Calculated properties

## BaSr5SSe3Te2 (space group #8)
SOGGA results
mean atomic volume: 31.9 A^3/atom

## BaGe2F6 (space group #71)
r²SCAN results
computed Eg (direct): 3.896 eV